At the DFT-r2SCAN level, ordered Cu2ZrTe0.5S2.5 [Cm, #8] shows a mean nearest-neighbour (NN) distance of tellurium for a coordination number of 3 of 2.614 Å and a mean nearest-neighbour (NN) distance of sulfur for a coordination number of 3 of 2.368 Å. At the DFT-PBEsol level, a neutral Mg vacancy (V_Mg) (site 3 of 5) in Mg15Si [P-6m2, #187] (supercell of 48 atoms, under silicon-rich conditions) shows a formation enthalpy of 0.77 eV. According to DFT-PBEsol, Sn substituting for Si (Sn_Si) in ordered AgGe0.5Si0.5Te2 [Fmm2, #42] (25% Sn-doped) has a DOS within ~0.4 eV of E_F of 0.281 states/eV per atom. At the r2SCAN-L level, In7P4As3 [R3m, #160] shows a computed maximum gap around the Fermi energy of 0.343 eV and a computed E_LUMO − E_HOMO of 0.343 eV.